Simulation summary

Q: What does DFT-LDA give for the (001) face of AgInBi [Immm] (t_film = 11.7 Å) (remark: doubtful: it includes the strain energy of another functional's geometry)?
A: The E_surf is 0.85 J m-2.